{"compound": "monoclinic Lu3Ru2Zn4", "space_group": "C2/m", "method": "HSE06", "E_form [eV atom⁻¹]": -0.36}